Compound	Space group	System	Functional	Result
Hf5RuZn4	P4/mmm, No. 123	-	PET-OMat-S (machine-learned potential)	formation energy -0.3 eV per atom
Pt2Au4GaSn5	P1	middle pair	r²SCAN	shortest distance between the two Ga atoms 4.062 Å